Simulation summary

crystal & system & method & remark & result \\
\hline
a-Al2O3 (7.2 F/nm²) & Si atom (bonded to N and 3 C) of intact adsorbed SiMe3(NMe2), surface coverage 0.90 nm⁻² & PBEsol ΔSCF on r2SCAN+rVV10 geometries & not checked against measurements; one small patch, and a learned potential made the glass; the surface is metastable, as it has a lower form; a bond of the surface opens & EB(Si 2p3/2) − EB(Si 2p3/2, Si bonded to N and 3 C in SiMe3(NMe2) gas) 1.41 eV \\
InGaZnO4 in the amorphous state & Zn atom (neighbours O at 1.93, 2.06, 2.11 and 2.44 Å; H at 1.71 Å; nearest metal Zn at 2.72 Å; 1.71 Å from the defect) at an O vacancy holding two H (charge 0; as two H on metals; the missing O was bonded to 2 In, 1 Ga and 1 Zn; nearest metals Ga at 2.1 Å, In at 2.2 Å, Zn at 2.3 Å, In at 2.5 Å and Zn at 3.2 Å) & r2SCAN & not checked against measurements; a learned potential made the glass; with the core hole its sign may differ & Zn 1s binding energy shift without final-state effects, relative to the Zn average in the defect-free film -0.10 eV; change in the atom's initial-state Zn 1s binding energy on introducing the defect 0.01 eV \\